First-principles data

Calculations on gaseous Mo(iPrCp)H (name: hydrido(isopropylcyclopentadienyl)molybdenum) with G0W0@ωB97X-D3(BJ)//ωB97X-D3(BJ) (remark: not checked against measurements; a ground state's spin is unsure) yield a BE of occupied level 13 (levels counted from the highest, degeneracies grouped) of 13.2 eV, a BE of occupied level 14 (levels counted from the highest, degeneracies grouped) of 13.3 eV, a BE of occupied level 15 (levels counted from the highest, degeneracies grouped) of 13.8 eV, a BE of occupied level 16 (levels counted from the highest, degeneracies grouped) of 14.1 eV, a BE of occupied level 17 (levels counted from the highest, degeneracies grouped) of 14.7 eV and a BE of occupied level 18 (levels counted from the highest, degeneracies grouped) of 15.0 eV. With G0W0@ωB97X-D3(BJ)//ωB97X-D3(BJ), we obtain for gaseous SnMe2I (name: iododimethyltin) (remark: not checked against measurements) a BE of occupied level 13 (levels counted from the highest, degeneracies grouped) of 20.7 eV, a BE of occupied level 14 (levels counted from the highest, degeneracies grouped) of 22.3 eV and a BE of occupied level 15 (levels counted from the highest, degeneracies grouped) of 22.6 eV. Calculations on gaseous As(CF3)2 (name: bis(trifluoromethyl)arsenic) with G0W0@ωB97X-D3(BJ)//ωB97X-D3(BJ) (remark: not checked against measurements) yield a BE of occupied level 13 (levels counted from the highest, degeneracies grouped) of 21.9 eV, a BE of occupied level 14 (levels counted from the highest, degeneracies grouped) of 23.7 eV, a BE of occupied level 15 (levels counted from the highest, degeneracies grouped) of 24.1 eV, a BE of occupied level 16 (levels counted from the highest, degeneracies grouped) of 24.2 eV, a BE of occupied level 17 (levels counted from the highest, degeneracies grouped) of 38.4 eV and a BE of occupied level 18 (levels counted from the highest, degeneracies grouped) of 41.1 eV. Calculations on gaseous ZrCl3(OtBu) (name: (tert-butoxo)trichlorozirconium) with G0W0@ωB97X-D3(BJ)//ωB97X-D3(BJ) (remark: not checked against measurements) yield a BE of occupied level 13 (levels counted from the highest, degeneracies grouped) of 16.6 eV, a BE of occupied level 14 (levels counted from the highest, degeneracies grouped) of 19.1 eV, a BE of occupied level 15 (levels counted from the highest, degeneracies grouped) of 23.1 eV, a BE of occupied level 16 (levels counted from the highest, degeneracies grouped) of 24.2 eV, a BE of occupied level 17 (levels counted from the highest, degeneracies grouped) of 24.8 eV and a BE of occupied level 18 (levels counted from the highest, degeneracies grouped) of 24.9 eV. Calculations on gaseous FeI2(CO)2 (name: dicarbonyldiiodoiron) with G0W0@ωB97X-D3(BJ)//ωB97X-D3(BJ) (remark: not checked against measurements; a ground state's spin is unsure) yield a BE of occupied level 13 (levels counted from the highest, degeneracies grouped) of 13.4 eV, a BE of occupied level 14 (levels counted from the highest, degeneracies grouped) of 13.6 eV, a BE of occupied level 15 (levels counted from the highest, degeneracies grouped) of 16.0 eV, a BE of occupied level 16 (levels counted from the highest, degeneracies grouped) of 16.5 eV, a BE of occupied level 17 (levels counted from the highest, degeneracies grouped) of 16.9 eV and a BE of occupied level 18 (levels counted from the highest, degeneracies grouped) of 17.2 eV. With G0W0@ωB97X-D3(BJ)//ωB97X-D3(BJ), we obtain for gaseous AuMe3(PMe3) (name: trimethyl(trimethylphosphine)gold) (remark: not checked against measurements) a BE of occupied level 13 (levels counted from the highest, degeneracies grouped) of 14.9 eV, a BE of occupied level 14 (levels counted from the highest, degeneracies grouped) of 15.6 eV, a BE of occupied level 15 (levels counted from the highest, degeneracies grouped) of 16.0 eV, a BE of occupied level 16 (levels counted from the highest, degeneracies grouped) of 18.6 eV, a BE of occupied level 17 (levels counted from the highest, degeneracies grouped) of 20.7 eV and a BE of occupied level 18 (levels counted from the highest, degeneracies grouped) of 21.3 eV. Calculations on gaseous TiCl3(OSiMe3) (name: trichloro(trimethylsiloxo)titanium) with G0W0@ωB97X-D3(BJ)//ωB97X-D3(BJ) (remark: not checked against measurements) yield a BE of occupied level 13 (levels counted from the highest, degeneracies grouped) of 17.1 eV, a BE of occupied level 14 (levels counted from the highest, degeneracies grouped) of 22.6 eV, a BE of occupied level 15 (levels counted from the highest, degeneracies grouped) of 23.4 eV, a BE of occupied level 16 (levels counted from the highest, degeneracies grouped) of 24.4 eV and a BE of occupied level 17 (levels counted from the highest, degeneracies grouped) of 29.9 eV. Calculations on gaseous ZrCpCl2 (name: dichloro(cyclopentadienyl)zirconium) with G0W0@ωB97X-D3(BJ)//ωB97X-D3(BJ) (remark: not checked against measurements) yield a BE of occupied level 13 (levels counted from the highest, degeneracies grouped) of 23.8 eV, a BE of occupied level 14 (levels counted from the highest, degeneracies grouped) of 27.7 eV, a BE of occupied level 15 (levels counted from the highest, degeneracies grouped) of 36.7 eV and a BE of occupied level 16 (levels counted from the highest, degeneracies grouped) of 37.3 eV. With G0W0@ωB97X-D3(BJ)//ωB97X-D3(BJ), we obtain for gaseous CoBr2 (name: cobalt dibromide) (remark: not checked against measurements) a BE of occupied level 13 (levels counted from the highest, degeneracies grouped) of 15.5 eV, a BE of occupied level 14 (levels counted from the highest, degeneracies grouped) of 24.0 eV and a BE of occupied level 15 (levels counted from the highest, degeneracies grouped) of 24.3 eV. With G0W0@ωB97X-D3(BJ)//ωB97X-D3(BJ), we obtain for gaseous WPhF5 (name: pentafluoro(phenyl)tungsten) (remark: not checked against measurements) a BE of occupied level 13 (levels counted from the highest, degeneracies grouped) of 16.0 eV, a BE of occupied level 14 (levels counted from the highest, degeneracies grouped) of 16.8 eV, a BE of occupied level 15 (levels counted from the highest, degeneracies grouped) of 17.2 eV, a BE of occupied level 16 (levels counted from the highest, degeneracies grouped) of 17.9 eV, a BE of occupied level 17 (levels counted from the highest, degeneracies grouped) of 18.1 eV and a BE of occupied level 18 (levels counted from the highest, degeneracies grouped) of 18.6 eV. Calculations on gaseous ReO2Cl2 (name: dichlorodioxorhenium) with G0W0@ωB97X-D3(BJ)//ωB97X-D3(BJ) (remark: not checked against measurements) yield a BE of occupied level 13 (levels counted from the highest, degeneracies grouped) of 15.2 eV, a BE of occupied level 14 (levels counted from the highest, degeneracies grouped) of 15.5 eV, a BE of occupied level 15 (levels counted from the highest, degeneracies grouped) of 15.9 eV, a BE of occupied level 16 (levels counted from the highest, degeneracies grouped) of 16.2 eV, a BE of occupied level 17 (levels counted from the highest, degeneracies grouped) of 25.8 eV and a BE of occupied level 18 (levels counted from the highest, degeneracies grouped) of 29.6 eV. Calculations on gaseous IrCl3 (name: iridium trichloride) with G0W0@ωB97X-D3(BJ)//ωB97X-D3(BJ) (remark: not checked against measurements) yield a BE of occupied level 13 (levels counted from the highest, degeneracies grouped) of 13.4 eV, a BE of occupied level 14 (levels counted from the highest, degeneracies grouped) of 14.1 eV, a BE of occupied level 15 (levels counted from the highest, degeneracies grouped) of 14.2 eV, a BE of occupied level 16 (levels counted from the highest, degeneracies grouped) of 14.6 eV, a BE of occupied level 17 (levels counted from the highest, degeneracies grouped) of 15.3 eV and a BE of occupied level 18 (levels counted from the highest, degeneracies grouped) of 15.4 eV.